Calculated properties

Formula	System	Theory	Remark	Result
hydrogenated amorphous silicon nitride (SiN:H) with 20% H (modelled as Si44N62H26)	one triplet O2 molecule, at one cell's bottleneck, in a ring of 7 Si and 7 N atoms, centred 1.92 Å from the nearest atom of the undisturbed glass, closest contact O to H 2.18 Å, at the transition state	r2SCAN+rVV10	the glass is a bond-switching model; the search can miss sites where the gas takes an electron or reacts; for the intact gas, which may also react with the glass; the gas is partly an ion, which semilocal DFT favours	harmonic vibrational frequency of the guest's highest mode with the glass atoms frozen 1340 cm-1; 2nd highest harmonic vibrational wavenumber of the guest in the rigid glass 370 cm-1; 3rd highest guest harmonic frequency in the frozen-host approximation 280 cm-1; 4th highest harmonic vibrational wavenumber of the guest in the rigid glass 210 cm-1; 5th highest harmonic vibrational wavenumber of the guest in the rigid glass 180 cm-1
fluorosilicate glass (SiOF) with 7 atomic percent fluorine (model composition Si36F8O68)	one NH3 molecule, site of lowest insertion energy in one supercell, nearest atom of the unperturbed glass 2.38 Å from its center, tightest contact N–Si 1.99 Å, thermal motion neglected	r2SCAN+rVV10	the glass is a bond-switching model	harmonic vibrational frequency of the guest's highest mode with the glass atoms frozen 3540 cm-1; 2nd highest harmonic vibrational wavenumber of the guest in the rigid glass 3530 cm-1; 3rd highest guest harmonic frequency in the frozen-host approximation 3420 cm-1; 4th highest harmonic vibrational wavenumber of the guest in the rigid glass 1640 cm-1; 5th highest harmonic vibrational wavenumber of the guest in the rigid glass 1620 cm-1; 6th highest harmonic vibrational wavenumber of the guest in the rigid glass 1300 cm-1
amorphous SiBCN containing 8 atomic percent hydrogen (modeled as Si28B24N54C8H10)	one H2 molecule, energetically preferred site in one glass model, centered 2.31 Å from the nearest atom of the unperturbed network, closest approach H–H at 2.31 Å, guest at rest	r2SCAN+rVV10	the glass is a bond-switching model; for the intact gas, which may also react with the glass	harmonic vibrational frequency of the guest's highest mode with the glass atoms frozen 4300 cm-1; 2nd highest harmonic vibrational wavenumber of the guest in the rigid glass 410 cm-1; 3rd highest guest harmonic frequency in the frozen-host approximation 360 cm-1; 4th highest harmonic vibrational wavenumber of the guest in the rigid glass 220 cm-1; 5th highest harmonic vibrational wavenumber of the guest in the rigid glass 130 cm-1
carbon-doped oxide (SiCOH) with two CH3 for every three Si (amorphous Si27C18O45H54 model)	one CO2 molecule, guest at the saddle point, in the migration bottleneck of one glass model, centred 1.99 Å from the nearest atom before gas insertion, tightest contact O to H 2.29 Å	r2SCAN+rVV10	the glass is a bond-switching model; one of the path's saddles is unconfirmed, so the barrier may be too low; a lower path may be missing	7th highest harmonic vibrational wavenumber of the guest in the rigid glass 100 cm-1; 8th highest harmonic vibrational wavenumber of the guest in the rigid glass 60 cm-1
densified glassy SiO2	one Ne atom, transition-state structure in the ring of 8 Si and 8 O forming one cell's limiting constriction, whose centre lies 2 Å from the nearest atom of the undistorted network, shortest contact 2.31 Å from guest Ne to host O	r2SCAN+rVV10	the glass is a bond-switching model	harmonic vibrational frequency of the guest's highest mode with the glass atoms frozen 300 cm-1; 2nd highest harmonic vibrational wavenumber of the guest in the rigid glass 170 cm-1
amorphous TiO2	one H2O molecule, at one cell's lowest site, centred 2.32 Å from the nearest atom of the undisturbed glass, closest contact H to O 1.95 Å, at rest	r2SCAN+rVV10	a learned potential made the glass; for the intact gas, which may also react with the glass	7th highest harmonic vibrational wavenumber of the guest in the rigid glass 370 cm-1; 8th highest harmonic vibrational wavenumber of the guest in the rigid glass 310 cm-1; 9th highest harmonic vibrational wavenumber of the guest in the rigid glass 220 cm-1
Si22C22O33H66 supercell representing low-k OSG (SiCOH) with one terminal methyl per Si	one Xe atom, site of lowest insertion energy in one supercell, nearest atom of the unperturbed glass 2.68 Å from its center, tightest contact Xe–H 3.07 Å, thermal motion neglected	r2SCAN+rVV10	the glass is a bond-switching model	harmonic vibrational frequency of the guest's highest mode with the glass atoms frozen 50 cm-1; 2nd highest harmonic vibrational wavenumber of the guest in the rigid glass 40 cm-1; 3rd highest guest harmonic frequency in the frozen-host approximation 30 cm-1
Si36O75H6 model of amorphous SiO2 with a 1:6 OH-to-Si ratio	one triplet O2 molecule, bottleneck of one cell, centre to nearest atom in the undisturbed glass: 2.37 Å, closest contact: O–O 2.64 Å, transition state	r2SCAN+rVV10	the glass is a bond-switching model; the search can miss sites where the gas takes an electron or reacts	harmonic vibrational frequency of the guest's highest mode with the glass atoms frozen 1620 cm-1; 2nd highest harmonic vibrational wavenumber of the guest in the rigid glass 230 cm-1; 3rd highest guest harmonic frequency in the frozen-host approximation 180 cm-1; 4th highest harmonic vibrational wavenumber of the guest in the rigid glass 120 cm-1; 5th highest harmonic vibrational wavenumber of the guest in the rigid glass 100 cm-1
amorphous Si2N2O	one triplet O2 molecule, at one cell's bottleneck, in a ring of 5 Si, 4 N and 1 O atoms, centred 1.9 Å from the nearest atom of the undisturbed glass, closest contact O to O 2.20 Å, at the transition state	r2SCAN+rVV10	a learned potential made the glass; the search can miss sites where the gas takes an electron or reacts; for the intact gas, which may also react with the glass; the gas is partly an ion, which semilocal DFT favours	harmonic vibrational frequency of the guest's highest mode with the glass atoms frozen 1270 cm-1; 2nd highest harmonic vibrational wavenumber of the guest in the rigid glass 430 cm-1; 3rd highest guest harmonic frequency in the frozen-host approximation 360 cm-1; 4th highest harmonic vibrational wavenumber of the guest in the rigid glass 270 cm-1; 5th highest harmonic vibrational wavenumber of the guest in the rigid glass 180 cm-1
hydrogenated amorphous silicon carbonitride (SiCN:H) with 39% H (modelled as Si36N22C28H54)	one NH3 molecule, at one cell's bottleneck, centred 1.9 Å from the nearest atom of the undisturbed glass, closest contact N to H 2.02 Å, at the transition state	r2SCAN+rVV10	the glass is a bond-switching model	7th highest harmonic vibrational wavenumber of the guest in the rigid glass 430 cm-1; 8th highest harmonic vibrational wavenumber of the guest in the rigid glass 350 cm-1; 9th highest harmonic vibrational wavenumber of the guest in the rigid glass 250 cm-1; 10th highest harmonic vibrational wavenumber of the guest in the rigid glass 220 cm-1; 11th highest harmonic vibrational wavenumber of the guest in the rigid glass 210 cm-1
a-Si:H with 10 at.% H (H12Si108 model)	one NH3 molecule, guest at the saddle point, in the migration bottleneck of one glass model, centred 1.01 Å from the nearest atom before gas insertion, tightest contact N to Si 1.89 Å	r2SCAN+rVV10	a learned potential made the glass; bonds of the glass change; for the intact gas, which may also react with the glass; the gas only turns or shifts at the saddle; the barrier is only a lower bound for its path; a lower path may be missing; the top is approximate, as no saddle converged	harmonic vibrational frequency of the guest's highest mode with the glass atoms frozen 3360 cm-1; 2nd highest harmonic vibrational wavenumber of the guest in the rigid glass 3270 cm-1; 3rd highest guest harmonic frequency in the frozen-host approximation 3030 cm-1; 4th highest harmonic vibrational wavenumber of the guest in the rigid glass 1550 cm-1; 5th highest harmonic vibrational wavenumber of the guest in the rigid glass 1520 cm-1; 6th highest harmonic vibrational wavenumber of the guest in the rigid glass 1320 cm-1
Si4O5N2 in non-crystalline form	one CO2 molecule, site of lowest insertion energy in one supercell, nearest atom of the unperturbed glass 2.72 Å from its center, tightest contact C–O 2.74 Å, thermal motion neglected	r2SCAN+rVV10	a learned potential made the glass; for the intact gas, which may also react with the glass	7th highest harmonic vibrational wavenumber of the guest in the rigid glass 100 cm-1; 8th highest harmonic vibrational wavenumber of the guest in the rigid glass 90 cm-1; 9th highest harmonic vibrational wavenumber of the guest in the rigid glass 40 cm-1
Si30C10O55H30 supercell representing OSG (SiCOH) with 1 terminal methyl per 3 Si	one CO molecule, guest at the saddle point, in the migration bottleneck of one glass model, centred 0.71 Å from the nearest atom before gas insertion, tightest contact C to H 2.41 Å	r2SCAN+rVV10	the glass is a bond-switching model; the gas only turns or shifts at the saddle; a lower path may be missing	harmonic vibrational frequency of the guest's highest mode with the glass atoms frozen 2180 cm-1; 2nd highest harmonic vibrational wavenumber of the guest in the rigid glass 220 cm-1; 3rd highest guest harmonic frequency in the frozen-host approximation 130 cm-1; 4th highest harmonic vibrational wavenumber of the guest in the rigid glass 110 cm-1; 5th highest harmonic vibrational wavenumber of the guest in the rigid glass 90 cm-1
amorphous SiC:H with a hydrogen content of 42 at.% (simulation cell Si40C44H60)	one Ne atom, guest at the saddle point, in the migration bottleneck of one glass model, centred 1.71 Å from the nearest atom before gas insertion, tightest contact Ne to H 1.93 Å	r2SCAN+rVV10	the glass is a bond-switching model	harmonic vibrational frequency of the guest's highest mode with the glass atoms frozen 260 cm-1; 2nd highest harmonic vibrational wavenumber of the guest in the rigid glass 200 cm-1
amorphous Ta2O5	one H2 molecule, at one cell's bottleneck, in a ring of 5 Ta and 5 O atoms, centred 1.69 Å from the nearest atom of the undisturbed glass, closest contact H to O 1.92 Å, at the transition state	r2SCAN+rVV10	a learned potential made the glass	harmonic vibrational frequency of the guest's highest mode with the glass atoms frozen 4330 cm-1; 2nd highest harmonic vibrational wavenumber of the guest in the rigid glass 990 cm-1; 3rd highest guest harmonic frequency in the frozen-host approximation 880 cm-1; 4th highest harmonic vibrational wavenumber of the guest in the rigid glass 790 cm-1; 5th highest harmonic vibrational wavenumber of the guest in the rigid glass 440 cm-1
OSG network (SiCOH) of composition Si32C16O48H32 whose bridging units are 25% CH2	one NH3 molecule, site of lowest insertion energy in one supercell, nearest atom of the unperturbed glass 2.53 Å from its center, tightest contact H–O 2.44 Å, thermal motion neglected	r2SCAN+rVV10	the glass is a bond-switching model	harmonic vibrational frequency of the guest's highest mode with the glass atoms frozen 3560 cm-1; 2nd highest harmonic vibrational wavenumber of the guest in the rigid glass 3550 cm-1; 3rd highest guest harmonic frequency in the frozen-host approximation 3430 cm-1; 4th highest harmonic vibrational wavenumber of the guest in the rigid glass 1640 cm-1; 5th highest harmonic vibrational wavenumber of the guest in the rigid glass 1630 cm-1; 6th highest harmonic vibrational wavenumber of the guest in the rigid glass 1040 cm-1
BPSG with an atomic ratio B:P:Si = 3:2:14 (modeled as Si28B6P4O75)	one NH3 molecule, transition state at the bottleneck of one simulation cell, in a ring of 5 Si, 1 B, 1 P and 7 O atoms, centered 2.14 Å from the nearest atom of the unperturbed glass, shortest contact H–O 2.12 Å	r2SCAN+rVV10	the glass is a bond-switching model; a lower path may be missing	7th highest harmonic vibrational wavenumber of the guest in the rigid glass 570 cm-1; 8th highest harmonic vibrational wavenumber of the guest in the rigid glass 540 cm-1; 9th highest harmonic vibrational wavenumber of the guest in the rigid glass 340 cm-1; 10th highest harmonic vibrational wavenumber of the guest in the rigid glass 300 cm-1; 11th highest harmonic vibrational wavenumber of the guest in the rigid glass 220 cm-1
a-SiCN:H with 21 at.% H (modeled as Si46N32C26H28)	one CO2 molecule, guest at the saddle point, in the migration bottleneck of one glass model, centred 1.41 Å from the nearest atom before gas insertion, tightest contact C to H 1.91 Å	r2SCAN+rVV10	the glass is a bond-switching model; for the intact gas, which may also react with the glass; the gas reacts beyond the saddle	7th highest harmonic vibrational wavenumber of the guest in the rigid glass 210 cm-1; 8th highest harmonic vibrational wavenumber of the guest in the rigid glass 150 cm-1
phosphosilicate glass with one P to eight Si (modelled as Si32P4O74)	one Ar atom, at one cell's lowest site, centred 3.31 Å from the nearest atom of the undisturbed glass, closest contact Ar to O 3.32 Å, at rest	r2SCAN+rVV10	the glass is a bond-switching model	harmonic vibrational frequency of the guest's highest mode with the glass atoms frozen 60 cm-1; 2nd highest harmonic vibrational wavenumber of the guest in the rigid glass 30 cm-1; 3rd highest guest harmonic frequency in the frozen-host approximation 20 cm-1
amorphous silicon oxycarbide with 9% C and no H (modelled as Si42C10O64)	one He atom, at one cell's lowest site, centred 2.94 Å from the nearest atom of the undisturbed glass, closest contact He to O 2.94 Å, at rest	r2SCAN+rVV10	the glass is a bond-switching model	harmonic vibrational frequency of the guest's highest mode with the glass atoms frozen 130 cm-1; 2nd highest harmonic vibrational wavenumber of the guest in the rigid glass 100 cm-1; 3rd highest guest harmonic frequency in the frozen-host approximation 60 cm-1
amorphous SiOCN containing 11 atomic percent hydrogen (modeled as Si40O40N18C10H14)	one NH3 molecule, site of lowest insertion energy in one supercell, nearest atom of the unperturbed glass 2.25 Å from its center, tightest contact H–O 2.10 Å, thermal motion neglected	r2SCAN+rVV10	the glass is a bond-switching model	harmonic vibrational frequency of the guest's highest mode with the glass atoms frozen 3540 cm-1; 2nd highest harmonic vibrational wavenumber of the guest in the rigid glass 3510 cm-1; 3rd highest guest harmonic frequency in the frozen-host approximation 3410 cm-1; 4th highest harmonic vibrational wavenumber of the guest in the rigid glass 1660 cm-1; 5th highest harmonic vibrational wavenumber of the guest in the rigid glass 1640 cm-1; 6th highest harmonic vibrational wavenumber of the guest in the rigid glass 1140 cm-1
x = 1.75 composition of a-SiOₓ modeled by Si40O70	one H2O molecule, transition-state structure in the ring of 11 Si and 9 O forming one cell's limiting constriction, whose centre lies 2.03 Å from the nearest atom of the undistorted network, shortest contact 1.68 Å from guest H to host O	r2SCAN+rVV10	the glass is a bond-switching model	7th highest harmonic vibrational wavenumber of the guest in the rigid glass 260 cm-1; 8th highest harmonic vibrational wavenumber of the guest in the rigid glass 190 cm-1
GeS2 in non-crystalline form	one Ar atom, guest at the saddle point, in the migration bottleneck of one glass model, centred 2.53 Å from the nearest atom before gas insertion, tightest contact Ar to S 3.02 Å	r2SCAN+rVV10	a learned potential made the glass; the top is approximate, as no saddle converged	harmonic vibrational frequency of the guest's highest mode with the glass atoms frozen 150 cm-1; 2nd highest harmonic vibrational wavenumber of the guest in the rigid glass 110 cm-1
x = 1.5 composition of a-SiOₓ modeled by Si44O66	one H2O molecule, transition-state structure in the ring of 7 Si and 5 O forming one cell's limiting constriction, whose centre lies 2.29 Å from the nearest atom of the undistorted network, shortest contact 1.67 Å from guest H to host O	r2SCAN+rVV10	the glass is a bond-switching model	harmonic vibrational frequency of the guest's highest mode with the glass atoms frozen 3740 cm-1; 2nd highest harmonic vibrational wavenumber of the guest in the rigid glass 3620 cm-1; 3rd highest guest harmonic frequency in the frozen-host approximation 1590 cm-1; 4th highest harmonic vibrational wavenumber of the guest in the rigid glass 700 cm-1; 5th highest harmonic vibrational wavenumber of the guest in the rigid glass 640 cm-1; 6th highest harmonic vibrational wavenumber of the guest in the rigid glass 380 cm-1